Calculated properties

the Ca-Mg-Ga compound Ca₂Mg₃Ga (space group Cm, no. 8) was studied in r2SCAN, where its formation energy equals -0.19 eV/atom. Within r2SCAN+rVV10, Ag1 Cl2 I1 (space group C2/m, no. 12) is found to have a formation energy of -0.44 eV/atom. Cl1 N1 O4 S1 (space group P2₁/c, no. 14) was studied in r2SCAN+rVV10, where its formation energy equals -0.73 eV/atom. Within r2SCAN+rVV10, potassium sodium copper bromide (K₃Na₃CuBr₈) (space group C2/m, no. 12) is found to have a formation energy of -1.54 eV/atom. Within r2SCAN+rVV10, potassium dysprosium chloride (KDy₂Cl₇) (space group P2₁/c, no. 14) is found to have a formation energy of -2.66 eV/atom. Mn4 S3 Se2 (space group C2/m, no. 12) was studied in r2SCAN, where its formation energy equals -0.91 eV/atom. Within r2SCAN+rVV10, C₁₂H₁₄N₂O₁₀U (space group P-1, no. 2) is found to have a formation energy of -0.78 eV/atom. ZnAlSb2 (space group I-42d) was studied in r2SCAN+rVV10, where its formation energy equals -0.04 eV/atom. hafnium niobium carbide (Hf₅NbC₅) (space group C2/m, no. 12) was studied in r2SCAN, where its formation energy equals -0.92 eV/atom. Within r2SCAN+rVV10, ErH2Cl (space group P-3m1) is found to have a formation energy of -1.46 eV/atom. Within r2SCAN, BaLaSi (space group Pnma) is found to have a formation energy of -0.51 eV/atom. ScTi2Fe3 (space group P4/mmm) was studied in r2SCAN, where its formation energy equals -0.09 eV/atom. Within r2SCAN, the La-Cu-Ag compound La₂Cu₁₅Ag₂ (space group R-3m, no. 166) is found to have a formation energy of -0.07 eV/atom. copper manganese oxide (Cu₂MnO₄) (space group I4₁/amd, no. 141) was studied in r2SCAN+U, where its formation energy equals -1.10 eV/atom. RbTl2TcBr8 (space group P2/m) was studied in r2SCAN+rVV10, where its formation energy equals -0.87 eV/atom. Ba2AgNi3F12 (space group C2/m) was studied in r2SCAN+U, where its formation energy equals -2.72 eV/atom. Within r2SCAN, the Ag-Zn-In compound AgZn₄In (space group F-43m, no. 216) is found to have a formation energy of 0.04 eV/atom. Within r2SCAN, the Sc-Zr-Ni-Bi compound Sc₄ZrNi₂Bi (space group I4/mcm, no. 140) is found to have a formation energy of -0.45 eV/atom. Within r2SCAN, VPdAu6 (space group P4/mmm) is found to have a formation energy of -0.06 eV/atom. alpha-bismuth stannate (space group Cc, no. 9) was studied in r2SCAN, where its formation energy equals -1.63 eV/atom. radium indium telluride (RaIn₂Te₄) (space group I422, no. 97) was studied in r2SCAN+rVV10, where its formation energy equals -0.93 eV/atom. Within r2SCAN, Hf4SnC3 (space group P63/mmc) is found to have a formation energy of -0.98 eV/atom. lanthanum zinc oxide (La₃ZnO) (space group Imma, no. 74) was studied in r2SCAN+rVV10, where its formation energy equals -1.38 eV/atom. Within r2SCAN, WRh4Pt7 (space group P-1) is found to have a formation energy of -0.13 eV/atom.